At the rev-vdW-DF2 with HSE06 band edges level, Al-site Cd (CdAl) in indium aluminum phosphide (InAl3P4) (P-43m, #215) (ordered structure, atoms exchanged with the bulk elements) (remark: not checked against measurements) shows an E_form (E_F at midgap) of 1.58 eV and a favoured charge state with the Fermi energy at the middle of the band gap of -1 e.

At the rev-vdW-DF2 with HSE06 band edges level, Al-site Ir (IrAl) in Al8SbAs7 (F-43m, #216) (ordered alloy, 16e site, 3 As + 1 Sb neighbours at a mean 2.49 Å, pure elements as reservoirs) (remark: not checked against measurements) shows an E_form (E_F at midgap) of 2.59 eV and a favoured charge state with the Fermi energy at the middle of the band gap of 0.00 e.

At the rev-vdW-DF2 with HSE06 band edges level, Al-site B (BAl) in gallium aluminum phosphide (Ga3AlP4) (P-43m, #215) (ordered structure, atoms exchanged with the bulk elements) (remark: not checked against measurements) shows an E_form (E_F at midgap) of 1.45 eV and a favoured charge state with the Fermi energy at the middle of the band gap of 0.00 e.

At the rev-vdW-DF2 with HSE06 band edges level, Hf-site Cu (CuHf) in 1T-hafnium disulphide (μ_i = μ_i(pure element) for every species) (remark: a lower state may be missing; not checked against measurements) shows an E_form (E_F at midgap) of 6.01 eV and a favoured charge state with the Fermi energy at the middle of the band gap of -2 e.

According to HSE, a Na interstitial defect (Na_i) in orthorhombic lead zirconium oxide (μ_i = μ_i(pure element) for every species) (remark: a lower state may be missing; not checked against measurements) has an E_form (E_F at midgap) of 0.18 eV, a favoured charge state with the Fermi energy at the middle of the band gap of 1 e and an E_form at the VBM (q = +1) of -1.78 eV.

According to rev-vdW-DF2 with HSE06 band edges, interstitial Pt in Mg3CdTe4 (P-43m) (an ordered alloy, with the pure elements as reservoirs) (remark: a lower state may be missing; not checked against measurements) has an E_form (E_F at midgap) of 1.29 eV and a favoured charge state with the Fermi energy at the middle of the band gap of 0.00 e.

At the rev-vdW-DF2 with HSE06 band edges level, Pt on La's site in rhombohedral LaAlO3 (R-3c) (with the pure elements as reservoirs) (remark: not checked against measurements) shows an E_form (E_F at midgap) of 10.77 eV and a favoured charge state with the Fermi energy at the middle of the band gap of -1 e.

At the rev-vdW-DF2 with HSE06 band edges level, Dy-site Ce (CeDy) in C-type dysprosium(III) oxide (8a site, 6-fold coordinated by O, average neighbour distance 2.28 Å, with elemental reservoirs) (remark: the guest's 4f shell is frozen; not checked against measurements) shows an E_form (E_F at midgap) of -0.21 eV and a favoured charge state with the Fermi energy at the middle of the band gap of 1 e.